Computed values

WC (tungsten carbide) in No. 187, Pt interstitial migration by optB86b-vdW on r²SCAN geometries (remark: not checked against measurements) -> migration energy in the (001) plane 1.74 eV, upper bound on the migration barrier for three-dimensional diffusion 3.93 eV, solution energy at the highest saddle point, relative to bulk Pt 13.41 eV, energy of the true interstitial relative to the lowest-energy configuration, in which it occupies a host site 0.40 eV, direct interstitial hopping barrier (no intermediate substitutional configuration) 3.84 eV
amorphous In-Zn oxide (In:Zn = 5:1), O atom (bonded to 4 In; 3.62 Å from the defect) at interstitial H (charge -1; as a hydroxyl; nearest metals Zn at 2.6 Å, In at 2.6 Å, In at 2.7 Å, In at 2.8 Å and In at 2.8 Å) by HSE06 on r²SCAN geometries (remark: such values missed their lab check; a learned potential made the glass; it may ionize in a larger cell; metals trap two of the electrons, and in HSE06 such forms are almost never as stable as charge +1; includes a lasting rearrangement of the glass) -> NQCC C_Q for ¹⁷O 2.17 MHz
diamond cubic silicon, defect pair of substitutional Bi and substitutional Sb, net spin 1 μB at charge +1 and 0 μB at charge 0 by HISS (remark: it has rearranged away from the named sites; the pair isn't bound at some charges) -> configuration-coordinate difference ΔQ between the q = +1 and q = 0 equilibrium geometries 10.27 amu^½ Å, maximum atomic displacement between charge states +1 and 0 0.75 Å
a 5-atom Ta cluster on β-Si3N4(10-10) with 4.5 NH2 and 4.5 NH per nm², lowest flat-lying form by r²SCAN+rVV10 (remark: may include a change of the surface itself; the flat form may be barely stable, or a saddle; the flat form isn't level) -> d_min(Ta-Ta) in the cluster 2.40 Å, shortest distance to a surface H atom 2.20 Å, Σq_Bader over the cluster atoms 0.33 e, net Hirshfeld spin moment of the cluster 2.6 μ_B, adhesion energy relative to the free cluster frozen in its supported geometry (positive = bound) 3.59 eV
amorphous phase of InGaZnO4 (270 K/ps quench), O atom (bonded to 1 In and 2 Ga; 3.25 Å from the defect) at an O vacancy with one H 2.3 Å away (charge -1; as H on metal; the missing O was bonded to 2 In and 2 Zn; the metals nearest to the vacant site are Zn at 1.6 Å, In at 1.8 Å, Zn at 1.9 Å, In at 2.3 Å and Ga at 3.4 Å) by HSE06 on r²SCAN geometries (remark: such values missed their lab check; a learned potential made the glass; it may ionize in a larger cell; metals trap two of the electrons, and in HSE06 such forms are almost never as stable as charge +1) -> NQCC C_Q for ¹⁷O 4.69 MHz
4H-SiC in P63mc, Ba on C's site, 4H polytype, hexagonal (h) C site, charge +2, 2 unpaired electrons by HSE06 (partly with r²SCAN force constants) + T-matrix (remark: not checked against measurements; the defect's scattering is probably a little low; a charged defect's resonance can depend on the cell's size; leaves out scattering by the defect's spin or reorientation; from a small supercell, whose images affect the defect strongly) -> minimum resonant phonon-scattering frequency, sharp or broad, from the phase shifts δ(ω) 2.7 THz
HfO2 in Pca21, Sr on Hf's site next to Y on Hf's site, in its lowest form at each charge by DD-r²SCAN (remark: not checked against measurements) -> lowest principal elastic dipole moment at charge -1 and E_F = E_v (positive sign: defect expands the lattice) 24.5 eV, median eigenvalue of P_ij for q = -1 and E_F = E_v (positive = lattice expansion) 29.2 eV, most positive principal value of the elastic dipole tensor for charge state -1, Fermi level pinned at the VBM (positive for an expansive defect) 34.8 eV
OH adsorbed on Ir(100), 1.19 nm² cell by rev-vdW-DF2 -> mean formation energy per adsorbate at 0.8 per nm², against H2O(g) and H2(g) -0.36 eV, mean formation energy per adsorbate at 5.0 per nm², against H2O(g) and H2(g) -0.52 eV, mean formation energy per adsorbate at 6.7 per nm², against H2O(g) and H2(g) -0.54 eV, mean formation energy per adsorbate at 11.8 per nm², against H2O(g) and H2(g) -0.26 eV, mean formation energy per adsorbate at 13.4 per nm², against H2O(g) and H2(g) -0.18 eV, mean formation energy per adsorbate at 14.3 per nm², against H2O(g) and H2(g) -0.06 eV
reaction MoH2Cp2* + O* → MoH2(cyclo[CCHCHCHCH])(Cp)* + OH* on Mo(110) by harmonic transition-state theory on RPBE//rev-vdW-DF2 (remark: an adsorbate's ring lies on the surface, and has nearly left its metal) -> common logarithm of the rate constant of the forward reaction in s⁻¹ per site, at 200 °C and unit coverages -3.2, common logarithm of the rate constant of the forward reaction in s⁻¹ per site, at 300 °C and unit coverages -0.4, common logarithm of the rate constant of the forward reaction in s⁻¹ per site, at 400 °C and unit coverages 1.6, log10 of the reverse reaction rate per site in s⁻¹ at unit coverages and 300 °C 1.5
non-crystalline Ga-Zn oxide of metal composition Ga:Zn = 1:1, Ga atom (bonded to 4 O at 1.82 to 1.88 Å) (the lower in coupling of 2 such), defect-free, quenched sample 7 by LAK on r²SCAN geometries (remark: such values missed their lab check; a learned potential made the glass) -> nuclear quadrupole coupling constant C_Q of ⁷¹Ga -13.6 MHz
the reaction Ni(CH2CHCH2)(Cp)* → Ni(Cp)* + CH2CHCH2* on Ni/Si-terminated NiSi(111) precovered with 5.2 Cl per nm², 1.16 nm² cell by optB88-vdW//rev-vdW-DF2 (remark: the same calculation in rev-vdW-DF2 missed its lab check on clean surfaces' barriers; the layer rearranges into a higher form than its reference, and a lower one may exist; the search may have missed a lower arrangement of the layer; it binds differently on the clean surface) -> TS energy shift, covered minus clean surface, gas-referenced 1.58 eV
amorphous In-Zn oxide (In:Zn = 2:1), O atom (bonded to 3 In; to 2 In and 1 Zn without the defect; 1.90 Å from the defect) at an O vacancy (charge +2; the missing O was bonded to 3 In; nearest metals In at 2.0 Å, In at 2.0 Å, In at 2.2 Å, In at 3.4 Å and In at 3.4 Å) by r²SCAN (remark: not checked against measurements; a learned potential made the glass; without the cell's charged background, about 0.2 eV higher per unit of positive charge; with the core hole its sign may differ) -> initial-state chemical shift of the O 1s binding energy from its mean in the defect-free film 0.06 eV, O 1s binding energy shift in the initial-state approximation, relative to the same atom without the defect 0.18 eV
otherwise hydrogen-covered InN(000-1) surface, reaction SiH3* + H* → SiH4(g) (recombinative desorption) at two neighbouring top atoms (N-SiH3 and N-H), H on three top atoms in four, 1.30 nm² cell by rev-vdW-DF2//r²SCAN+rVV10 (remark: not checked against measurements) -> E_rxn to fully separated products 5.16 eV
non-crystalline In–Ga–Zn oxide with [In]:[Ga]:[Zn] = 3:2:1, In atom (bonded to 5 O at 2.06 to 2.47 Å), defect-free, quenched sample 8 by r²SCAN with semicore states (remark: such values missed their lab check, which had only other elements; a learned potential made the glass) -> indium-115 quadrupolar coupling C_Q -139 MHz
amorphous In-Zn oxide (In:Zn = 1:1), O atom (bonded to 4 In; to 3 In without the defect; 3.09 Å from the defect) at interstitial H (charge -1; as H on metal; nearest metals Zn at 1.7 Å, In at 1.9 Å, Zn at 2.9 Å, Zn at 3.3 Å and Zn at 3.4 Å) by r²SCAN (remark: such values missed their lab check; a learned potential made the glass; usually not the lowest form at this charge; includes a lasting rearrangement of the glass) -> NQCC C_Q for ¹⁷O 2.52 MHz, electric-field-gradient (EFG) asymmetry η 0.86
anatase titania, N at the O position, net spin 1 μB at charge +4 and 2 μB at charge +3, in a metastable form at charge +4 by HISS (remark: it has rearranged away from the named sites; one charge is never the lowest (negative U); such values missed their lab check) -> structural relaxation energy of the q = +4 state from the atomic positions of the q = +3 state 2.67 eV
zinc blende AlN co-doped with 16.7% B and 16.7% Gd on the cation sites, stress-free, one quasi-random Al32B8Gd8N48 cell by HSE06 on r²SCAN+rVV10 geometries (remark: not checked against measurements; 4f levels left out) -> VBM relative to wurtzite, aligned at the anions 0.13 eV, conduction band edge position relative to the wurtzite conduction band edge, aligned at the anions -0.33 eV
SrTiO3 (perovskite, 8 f.u. cell, 2 Ba in place of Sr, 2 Hf in place of Ti), one quasi-random cell, stress-free, space group Cc, pseudocubic axes a ≤ b ≤ c, single domain at 0 K and fixed strain by LDA (remark: the same calculation in r2SCAN+rVV10 missed its lab check; seems to include a switch that may be irreversible; the cell is polar, so this may be a frozen ferroelectric's response; omits the quantum motion that keeps real SrTiO3 non-polar) -> b-axis relative permittivity between −1 and +1 MV/cm 144, P_ind along b (E = 1 MV/cm, stiffer sense) 6.53 μC/cm2, energy stored per unit volume in a 1 MV/cm field along the stiffer of the ±b directions 2.95 J/cm³, P_ind along b at 1 MV/cm (softer field polarity) 18.77 μC/cm2, energy-storage density W at E = 1 MV/cm (E ∥ b, softer polarity) 7.23 J/cm³
α-cristobalite SiO2(101) slab bearing 4.9 single silanols (≡Si-OH) per square nanometer of surface, band of the bend of OH bonded to Si (mixed with the Si-O stretch of OH bonded to Si; motion of the slab's own bonds; 2 modes per cell) at the reacting site before the step O-H* + SiPh(OMe)3 → O-SiPh(OMe)2* + MeOH, 1.6 nm² cell by r²SCAN+rVV10 (remark: not checked against measurements) -> integrated IR absorption intensity per cell, polarised along the surface normal 2.9 km/mol
Al(N(CH3)2)F2* → AlF2* + N(CH3)2* on the Al-terminated NiAl(100) surface by RPBE//rev-vdW-DF2 (remark: this method puts whole depositions too far uphill) -> reaction energy E_rxn, non-interacting separate adsorbates 0.18 eV
reaction between AlCl3 and Co(tmeda)Cl2 giving AlCl4 and Co(tmeda)Cl on the Al/Co-terminated (110) facet of CoAl (all species adsorbed), tmeda: tetramethylethylenediamine by r²SCAN+rVV10//rev-vdW-DF2 (remark: this method puts whole depositions too far uphill; the energy of spin polarization is rev-vdW-DF2's; a bond is so stretched that an adsorbate may be little more than its pieces; the slab's lower magnetic state isn't used) -> reaction energy E_rxn, non-interacting separate adsorbates -1.26 eV
the reactant complex of the gas-phase ligand exchange WCl5 + Ga(CH3)3 → W(CH3)Cl4 + Ga(CH3)2Cl, doublet by ωB97X-D3(BJ) -> entropy minus the summed entropies of the isolated reactants, all at 1 bar and 298 K -151.3 J/(mol K), total Hirshfeld charge of the reactant 1 fragment 0.21 e, N_α − N_β on the first reactant fragment 0.99
aqueous Si-Si cleavage reaction between HF and the Si(SiH3)(OH)2-SiH3 cluster model of silicon, 6 further explicit waters, etchant at 1 mol/L, associative path by r²SCAN-D4/SMD//B3LYP-D4 (remark: this method missed its lab check; in ωB97M-V/SMD it lies below a neighboring minimum, so is no barrier from that side) -> free energy of the third activated complex (H transfer) relative to the sum of the individual reactant free energies at 25 °C 32.6 kJ/mol
the reaction AlCpI2* → AlCpI* + I* on Al/Cu-terminated η2-CuAl(001) (axes b < c < a) by harmonic transition-state theory on optB88-vdW//rev-vdW-DF2 (remark: the same calculation in rev-vdW-DF2 missed its lab check on barriers; an adsorbate's ring lies on the surface, and has nearly left its metal; the barrier may be too low, as DFT didn't follow the whole path) -> log₁₀ of the forward rate constant k_f (s⁻¹) at 200 °C 9.7, log₁₀ of the forward rate constant k_f (s⁻¹) at 300 °C 10.6, log₁₀ of the forward rate constant k_f (s⁻¹) at 400 °C 11.2
a regular Si-Si bond with added 2 Cl near the interface of nitrided SiO2 on Si(001), 1.2 Å into the Si from interface 1 by HISS (remark: one site in one model; shallow levels aren't counted; the passivant doesn't stay bonded at the defect; includes a wider rearrangement of the stack; the defect moves or rebonds away from this site) -> stable defect charge at E_F − E_V = 0, with E_V that of Si 2 e, stable charge state with the Fermi level at the conduction band minimum of Si -2 e
transition structure for formation of Ir(CH3)F5 and In(CH3)2F via gas-phase ligand exchange of IrF6 with In(CH3)3, quartet path, step 2 of 2 by ωB97X-D3(BJ) -> separation of the indium and fluorine atoms between which the reaction forms a bond 2.11 Å, In-F Mayer bond order (bond formed by the reaction) 0.39
perovskite superlattice with BaTiO3 and CaTiO3 layered parallel to the (111) plane, 3 and 1 cation planes in turn, stress-free, space group P1, pseudocubic axes a ≤ b ≤ c by LDA (remark: the same calculation in PBEsol on the r2SCAN+rVV10 structure missed its lab check) -> optical dielectric constant ε_opt (E ∥ a) 6.32, ion-clamped dielectric constant along b 6.31, c-axis electronic dielectric constant 5.77
NbN in P-6m2, Be on N's site, rich limits set by the pure elements or spontaneous vacancies, ignoring other compounds by r²SCAN (remark: not checked against measurements) -> solution energy of Be under Nb-rich conditions, relative to bulk Be 3.56 eV, solution energy of Be under N-rich conditions, relative to bulk Be 6.22 eV
zincblende cadmium telluride in No. 216, Pd at the Cd position, net spin 3 μB at charge +1 and 2 μB at charge 0 by r²SCAN (remark: such values missed their lab check) -> structural relaxation energy of the q = +1 state from the atomic positions of the q = 0 state 0.15 eV, Huang–Rhys factor in charge state +1, starting from the geometry of charge state 0 19, effective mode energy in charge state +1, one-dimensional +1/0 configuration coordinate 6 meV, structural relaxation energy of the q = 0 state from the atomic positions of the q = +1 state 0.17 eV, Huang–Rhys factor in charge state 0, starting from the geometry of charge state +1 21, effective mode energy in charge state 0, one-dimensional +1/0 configuration coordinate 7 meV
homogeneous gas reaction in which RuH(O)F3 and BH3 swap ligands to yield RuH2(O)F2 and BH2F by ωB97X-D3(BJ) (remark: a species has a lower, rearranged form) -> ΔS‡ (298 K, 1 bar, singlet path, vs. separated reactants) -130.0 J/(mol K), ΔZPE‡ (singlet, relative to separated reactants) 7.5 kJ/mol
adsorbate-free Co (0001) facet, surface Co atom (bonded to 9 Co, and to Al of the adsorbate; 0.1 Å above the adsorbate-free surface's top heavy atom; one of 2 alike) beside intact adsorbed AlEt3, coverage 1.19 per nm² by r²SCAN ΔSCF on r²SCAN+rVV10 geometries (remark: its lab check passed, but had no case like this; partly dissociated, with a bond stretched by over 18%; its calibration, in a metal, may not carry over; at best metastable, as a reacted form is lower; about the mean of a spin-split line) -> Co 2p3/2 binding energy (referenced to the Fermi level, calibrated to one measured line) 778.34 eV
GaAlAs2 in the P-4m2 structure with 6.25% substitution of Al by Mg (6.8×10²⁰ cm⁻³), ordered alloy, periodic array of neutral dopants, at the undoped r2SCAN lattice, no spin-orbit coupling by r²SCAN (remark: not checked against measurements) -> CBM-referenced Gamma-valley energy of the dopant-free host 0.074 eV, change in Γ-valley energy upon doping, measured from the conduction band edge -0.004 eV, conduction valley energy at k = 0.94·M (from Γ) relative to the CBM in the undoped host 0.304 eV, change in the conduction valley energy at 0.94 of the Γ→M path relative to the band edge due to doping 0.016 eV